Simulation summary

rVV10 run on TlSiTe3 in C2/m finished: mean atomic volume = 33.3 A^3/atom